DFT results

| compound | space group | system | method | remark | result |
|---|---|---|---|---|---|
| rhombohedral SrZnSSe | No. 160 | - | SCAN+rVV10 | - | E_f -1.38 eV atom⁻¹ |
| Cs2NaZnF6 | Fm-3m | +1% biaxial strain in the (111) plane, other dimensions held | DFT (LDA) | doubtful: the average over energy may be far from the value at the Fermi level itself, and can even change the other way | mean density of states in a window of roughly ±0.2 eV centred on EF 1.097 states/eV per atom |
| Sn9C7 | P3m1 | - | optB88-vdW | doubtful: it includes the strain energy of another functional's geometry | E_f 1.04 eV atom⁻¹ |
| orthorhombic RbNa2Bi | No. 59 | - | DFT-PBEsol | - | ΘD (elastic) 130.9 K |